| crystal | symmetry | theory | mean electron mass [m_e] |
|---|---|---|---|
| LiAcFeH6 | #156 | mBEEF | 1.06 |